r²SCAN run on SrHfNi10 (Pmmm) finished: ħω_p = 3.69 eV, √⟨v_F²⟩ = 3.03 ×10⁵ m/s, ρ·λ = 12.7 ×10⁻¹⁶ Ω m², smallest principal plasma frequency = 3.08 eV, ω_p,max = 4.14 eV, ρλ product along the best axis = 10.1 ×10⁻¹⁶ Ω m²
r²SCAN run on HfAsSe (Immm) finished: average volume per atom = 20.2 Å3/atom
r²SCAN run on YbP2O6 (Cc) finished: average volume per atom = 13.3 Å3/atom
r²SCAN run on LuBi2O4Br (P4/mmm) finished: effective mass of holes in the a–b plane = 1.1 mₑ, effective mass of holes in the c direction = 0.94 mₑ
r²SCAN run on La2Au2Zn (C2/m) finished: reflectance (λ = 450 nm) = 52 %, reflectance (λ = 550 nm) = 59 %, reflectance (λ = 633 nm) = 65 %, reflectance (λ = 650 nm) = 66 %
r²SCAN run on Ti5Ru6Sn (Immm), 99Ru Mössbauer spectrum finished: average isomer shift relative to Ru metal = -0.14 mm/s
HSE run on Cs2LiNd(BO3)2 (Pbcm) (remark: 4f levels left out) finished: theoretical electronic band gap = 6.34 eV
r²SCAN run on Rh4Ir5 (I4/mmm) finished: DOS(E_F) (with SOC) = 0.92 per eV per atom, spin-orbit-corrected cohesive energy E_coh = 5.92 eV atom⁻¹
r²SCAN run on Pt2AgSn (Fm-3m), 119Sn Mössbauer spectrum finished: isomer shift (IS) at the Sn site relative to CaSnO3 or SnO2 = 1.24 mm/s, Sn Mössbauer ΔE_Q = 0.00 mm/s
r²SCAN run on LaIrGeP (P4/nmm) finished: mean Bader effective charge Q_B of La = 1.71 e, mean Bader effective charge Q_B of Ir = -0.82 e, mean Bader effective charge Q_B of Ge = 0.44 e, mean Bader effective charge Q_B of P = -1.34 e
r²SCAN run on CrCo2Ni (P4/mmm) finished: average volume per atom = 11.1 Å3/atom
r²SCAN run on Ti4CrSi3 (I4/mcm) finished: ρ × λ (worst axis) = 34.5 ×10⁻¹⁶ Ω m²
r2SCAN+rVV10 shifted to the HSE06 gap run on PuBr3 (C2/m) finished: long-wavelength refractive index = 2.02, ion-clamped dielectric constant = 4.08, 589 nm refractive index = 2.08, birefringence in the long-wavelength limit = 0.123, refractive-index anisotropy at 589 nm = 0.148, Abbe no. = 21
r²SCAN run on SrPtSn4 (Cmcm) finished: DOS(E_F) (with SOC) = 0.42 per eV per atom
r²SCAN run on Sc3Co2Pt (P4/mmm) finished: size of the spin moment per cobalt atom with spin-orbit interaction included = 1.32 μ_B, total spin magnetization with SOC = 0.99 μB per formula unit
r²SCAN run on V4Al23 (P63/mmc) finished: modulus of rigidity (G) = 66.5 GPa, modulus of elasticity in tension = 165 GPa, ν = 0.24, density ρ = 3.22 g cm⁻³, bulk modulus −V(∂P/∂V) = 108 GPa, universal anisotropic index = 0.15; vs lab value: density 3.134 g/cm³ (X-ray)
r2SCAN+rVV10 run on Cs5CuBi2 (R-3m) finished: theoretical direct band gap = 1.37 eV, theoretical fundamental gap including spin–orbit effects = 0.78 eV
r2SCAN+rVV10 run on Ba2SnBr (C2/m) finished: Ba-5d N(E_F) per eV per Ba atom = 0.11, Sn-5s N(E_F) per eV per Sn atom = 0.001, Sn-5p N(E_F) per eV per Sn atom = 0.072, Br-4p N(E_F) per eV per Br atom = 0.002
r2SCAN+rVV10 run on C4H6N4O4 (P-1) finished: per-atom electron population of the occupied C(2p) states = 2.3, C 2p-band center vs. VBM (occupied states) = -5.66 eV, per-atom electron population of the occupied H(1s) states = 0.5, H 1s-band center vs. VBM (occupied states) = -7.09 eV, per-atom electron population of the occupied O(2p) states = 4.5, O 2p-band center vs. VBM (occupied states) = -3.28 eV
r2SCAN+rVV10 run on LaYBiTe (R3m) finished: ΔE_f = -1.48 eV atom⁻¹
r2SCAN+rVV10 run on Cs4Au2BiAs (Amm2) finished: average QTAIM atomic volume of Cs = 39.4 Å^3, average QTAIM atomic volume of Au = 34.2 Å^3, average QTAIM atomic volume of Bi = 47.3 Å^3, average QTAIM atomic volume of As = 37.7 Å^3
r2SCAN+U run on Na2CoHfF8 (Cmmm) finished: net spin moment = 0.25 Bohr magnetons per atom
r2SCAN+U+rVV10 run on KHgNiCl6 (C2) finished: CBM effective mass = 4.10 mₑ
r²SCAN run on BaAg2Au3 (Cmcm) finished: average volume per atom = 23.7 Å3/atom